Computed values

revTPSS predicts that the scandium indium gallium nitride ScIn2GaN4 [#8] has an effective mass of electrons of 0.11 m₀.
DFT (PBEsol) gives NaCl-type ZrAs a D(E) averaged from about 0.2 eV below to about 0.2 eV above E_F of 0.500 states/eV per atom, a mean magnitude of the group velocity on the Fermi surface of 7.281 10⁵ m/s, a Voigt–Reuss–Hill shear modulus of 67.21 GPa, an isotropic Young's modulus in the Voigt–Reuss–Hill (VRH) scheme of 172.0 GPa, an elastic stiffness coefficient c11 of 331.3 GPa and an elastic stiffness coefficient c12 of 29.19 GPa.